Simulation summary

Compound & Symmetry & Functional & Remark & Formation energy referenced to the P-6m2 phases of CaMg4Y and BaMg4Y [meV atom⁻¹] \\
\hline
BaCaMg8Y2 & P3m1 & DFT (r2SCAN) & doubtful: it includes the strain energy of another functional's geometry & 3.538 \\